Computed values

Pb2SiGeO8 [Pm] was studied in AM05, where its alloy formation enthalpy from the Pmn21 parent compounds PbSiO4 and PbGeO4 equals 3.568 meV/atom.